Simulation summary

cyclo[C(CH$_2$CH$_2$)CHCHCHCH]* → cyclo[C(CH$_2$CH)CHCHCHCH]* + H* on Ir(100) by RPBE//rev-vdW-DF2 → activation barrier from the adsorbed reactant 0.21 eV
the reaction CH2CHCH2* → CH2CHCH* + H* on Ni-terminated δ-Ni2Si(100) (axes b < a < c) precovered with 5.7 SiCl per nm², 1.05 nm² cell by rev-vdW-DF2 (remark: this method missed its lab check on clean surfaces' barriers; the layer rearranges into a higher form than its reference, and a lower one may exist) → activation barrier from the adsorbed reactant 1.38 eV, reverse activation barrier from the separately adsorbed products 0.91 eV, energy of the transition state less that on the clean surface, both relative to the gas 0.93 eV
reaction Ru(PhEt)(chd)* → Ru(cyclo[CH2CHCHCHCHCH])(PhEt)* + H* on Ru(10-15) precovered with 5.9 CO per nm², 1.69 nm² cell, PhEt: ethylbenzene, chd: 1,3-cyclohexadiene by r2SCAN+rVV10//rev-vdW-DF2 (remark: the same calculation in rev-vdW-DF2 missed its lab check on clean surfaces' barriers; a bond is so stretched that an adsorbate may be little more than its pieces; an adsorbate's ring lies on the surface, and has nearly left its metal) → activation barrier from the adsorbed reactant 0.38 eV
the reaction cyclo[C(CH3)(O)CHCHCHCH]* → (MeCp)* + O* on Rh(100) by RPBE//rev-vdW-DF2 → activation barrier from the adsorbed reactant 0.73 eV
elementary step Al(CH$_3$)$_3$* → Al(CH$_3$)$_2$* + CH$_3$* on Mo(321) at an Br precoverage of 6.3 nm⁻², 1.11 nm² of surface per periodic cell by optB88-vdW//rev-vdW-DF2 (remark: the same calculation in rev-vdW-DF2 missed its lab check on clean surfaces' barriers; an adsorbed state may be short-lived) → activation barrier from the adsorbed reactant 0.19 eV
CCHCHCHC* → CHCHCHC* + C* on a mixed Mo/Si-terminated (110) surface of tetragonal-phase MoSi$_2$ by RPBE//rev-vdW-DF2 → activation barrier from the adsorbed reactant 1.13 eV
the reaction Co(CH2CHCH2)* → Co* + CH2CHCH2* on Co/Si-terminated CoSi2(110) by RPBE//rev-vdW-DF2 → activation barrier from the adsorbed reactant 0.43 eV
the reaction Al(CH3CH(CH2)CH3)3* → Al(CH3CH(CH2)CH3)2* + CH3CH(CH2)CH3* on Al/Ru-terminated RuAl(110) by optB88-vdW//rev-vdW-DF2 (remark: the same calculation in rev-vdW-DF2 missed its lab check) → activation barrier from the adsorbed reactant 0.18 eV, energy of the transition state relative to the gas-phase reactant -2.48 eV
dissociation of adsorbed CH$_3$C(CH$_3$)OH into adsorbed CH$_3$C(CH$_3$)O and H on Pt(111) by rev-vdW-DF2 (remark: this method missed its lab check) → activation barrier from the adsorbed reactant 0.74 eV
the reaction SiF3N(CH3)2* → SiF2N(CH3)2* + F* on Si-terminated ZrSi2(021) (axes c < a < b) by rev-vdW-DF2 (remark: this method missed its lab check) → activation barrier from the adsorbed reactant 0.42 eV, energy of the transition state relative to the gas-phase reactant -0.09 eV
reaction Ni(dmap)2* → Ni(CH3N(CH3)CH2C(CH3)O)(dmap)* + H* on Al/Ni-terminated NiAl(110) precovered with 1.2 dmap per nm², 1.64 nm² cell, dmap: 1-dimethylamino-2-propoxide by RPBE//rev-vdW-DF2 (remark: the layer has a lower arrangement that the search missed; the search may have missed a lower arrangement of the layer; the reactant is unbound in this method, so this means little) → activation barrier from the adsorbed reactant 1.52 eV
decomposition of AlCl* to Al* and Cl* on the (110) surface of RhAl, Al/Rh-terminated and precovered with 8.9 O per nm², 1.01 nm² of surface per periodic cell by rev-vdW-DF2 (remark: this method missed its lab check on clean surfaces' barriers; the surface itself rearranges; the layer rearranges into a higher form than its reference, and a lower one may exist; the saddle has no imaginary mode on a rigid slab; may include a further rebuilding of the surface) → activation barrier from the adsorbed reactant 1.45 eV
reaction Mo(C6H6)2* → Mo(cyclo[CCHCHCHCHCH])(C6H6)* + H* on Mo/N-terminated β-Mo2N(001) by optB88-vdW//rev-vdW-DF2 (remark: the same calculation in rev-vdW-DF2 missed its lab check; an adsorbed state has a lower form, perhaps behind a barrier) → activation barrier from the adsorbed reactant 0.30 eV
Al(hfac)* → Al* + hfac* over Cu(111), hfac being hexafluoroacetylacetonate, hfac: hexafluoroacetylacetonate by r2SCAN+rVV10//rev-vdW-DF2 (remark: the same calculation in rev-vdW-DF2 missed its lab check) → activation barrier from the adsorbed reactant 2.08 eV
dissociation of adsorbed AlH(CH$_3$)$_2$ into adsorbed Al(CH$_3$)$_2$ and H on the Ta-covered, Al-terminated Al$_3$Ta(110) surface (17.9 Ta nm⁻²), 1.4 nm² of surface per periodic cell by optB88-vdW//rev-vdW-DF2 (remark: the same calculation in rev-vdW-DF2 missed its lab check on clean surfaces' barriers; it may split as it lands) → activation barrier from the adsorbed reactant 0.20 eV
dissociation of adsorbed AlH(CH$_3$)$_2$ into adsorbed AlH(CH$_3$) and CH$_3$ on I-precovered, Al-terminated θ-CuAl$_2$(001) (6.8 I/nm²), 1.46 nm² of surface per periodic cell by r2SCAN+rVV10//rev-vdW-DF2 (remark: the same calculation in rev-vdW-DF2 missed its lab check on clean surfaces' barriers; the surface itself rearranges; an adsorbed state may be short-lived) → activation barrier from the adsorbed reactant 0.97 eV
splitting of COH* into OH* + C* on Si-terminated HfSi(210) (b < c < a axis setting) by r2SCAN+rVV10//rev-vdW-DF2 (remark: the same calculation in rev-vdW-DF2 missed its lab check) → activation barrier from the adsorbed reactant 0.71 eV
reaction SiH$_3$N(CH$_3$)$_2$* → SiH$_2$N(CH$_3$)$_2$* + H* on Si-terminated IrSi(011) (axes b < a < c) precovered with 7.6 Si per nm², 1.57 nm² of surface per periodic cell by optB88-vdW//rev-vdW-DF2 (remark: the same calculation in rev-vdW-DF2 missed its lab check on clean surfaces' barriers) → activation barrier from the adsorbed reactant 0.37 eV, energy of the transition state relative to the gas-phase reactant -0.65 eV
reaction Hf(HN(CH3)2)(N(CH3)2)3(NH2)* → Hf(N(CH3)2)3(NH2)* + HN(CH3)2* on Hf/N-terminated HfN(100) by r2SCAN+rVV10//rev-vdW-DF2 (remark: the same calculation in rev-vdW-DF2 missed its lab check) → activation barrier from the adsorbed reactant 0.77 eV
bond scission SiH$_3$CH$_3$* → SiH$_2$CH$_3$* + H* on Ru/Si-terminated CsCl-structure RuSi(110) bearing 2.1 coadsorbed trimethylenemethane per nm², 0.97 nm² cell, tmm: trimethylenemethane by optB88-vdW//rev-vdW-DF2 (remark: the same calculation in rev-vdW-DF2 missed its lab check on clean surfaces' barriers; it may split as it lands) → activation barrier from the adsorbed reactant 0.39 eV
reaction Ni(acac)2* → Ni(CH3C(O)CHC(CH2)O)(acac)* + H* on Ni/Si-terminated NiSi(111) precovered with 3.9 I per nm², 1.54 nm² cell, acac: acetylacetonate by optB88-vdW//rev-vdW-DF2 (remark: the same calculation in rev-vdW-DF2 missed its lab check on clean surfaces' barriers) → activation barrier from the adsorbed reactant 1.56 eV, energy of the transition state relative to the gas-phase reactant -0.66 eV
reaction Al(C$_2$H$_5$)$_3$* → Al(C$_2$H$_5$)$_2$* + C$_2$H$_5$* on Al-terminated Al$_3$Ti(110) precovered with 5.0 C$_2$H$_5$ per nm², 1.4 nm² of surface per periodic cell by rev-vdW-DF2 (remark: this method missed its lab check on clean surfaces' barriers; it may split as it lands; the layer rearranges into a higher form than its reference, and a lower one may exist; further bonds break past the saddle) → activation barrier from the adsorbed reactant 1.24 eV
decomposition of CHNH$_2$* to NH$_2$* + CH* on D0₂₃-structured (I4/mmm) ZrAl$_3$(110) with Al termination by RPBE//rev-vdW-DF2 → activation barrier from the adsorbed reactant 0.71 eV
reaction AlH3(N(CH3)3)* → AlH3* + N(CH3)3* on Al/Co-terminated CoAl(110) precovered with 17.6 Co per nm², 0.91 nm² of surface per periodic cell by optB88-vdW//rev-vdW-DF2 (remark: the same calculation in rev-vdW-DF2 missed its lab check on clean surfaces' barriers; an adsorbed state may be short-lived; it may split as it lands; the barrier may be far too high, as the path may not begin at the reactant's lowest pose; the path may rise further; only an estimate, as no saddle converged; further bonds break past the saddle) → activation barrier from the adsorbed reactant 3.28 eV
reaction Ta(NH3)Cp(CO)4* → Ta(NH3)Cp(CO)3* + CO* on N-terminated ε-TaN(10-11) by optB88-vdW//rev-vdW-DF2 (remark: the same calculation in rev-vdW-DF2 missed its lab check) → activation barrier from the adsorbed reactant 0.14 eV
CH$_2$CH_ads → CH$_2$C_ads + H_ads on aluminum-terminated Ni$_2$Al$_3$(10$\bar{1}$1) by r2SCAN+rVV10//rev-vdW-DF2 (remark: the same calculation in rev-vdW-DF2 missed its lab check) → activation barrier from the adsorbed reactant 0.79 eV
dissociation of adsorbed Si$_3$H$_8$ into adsorbed SiH$_3$SiHSiH$_3$ and H on the O-covered, Si-terminated Mo$_3$Si(110) surface (17.0 O nm⁻²), 1.35 nm² of surface per periodic cell by r2SCAN+rVV10//rev-vdW-DF2 (remark: the same calculation in rev-vdW-DF2 missed its lab check on clean surfaces' barriers; the surface itself rearranges; the layer rearranges into a lower form than its reference; an adsorbed state may be short-lived; it may split as it lands; the layer has a lower arrangement that the search missed; the saddle has no imaginary mode on a rigid slab; counts from the reactant's rearranged layer; the top may be too high, as its layer is in a higher form than the reactant's; the search may have missed a lower arrangement of the layer; may include a further rebuilding of the surface) → activation barrier from the adsorbed reactant 1.36 eV
*N(CH$_3$)$_2$ → *CH$_3$NCH$_2$ + *H on the Si/Ti-terminated Ti$_5$Si$_3$(0001) facet by RPBE//rev-vdW-DF2 (remark: the program warned about an electronic state; the saddle has no imaginary mode on a rigid slab; the saddle is mainly another motion than the bond's breaking) → activation barrier from the adsorbed reactant 0.86 eV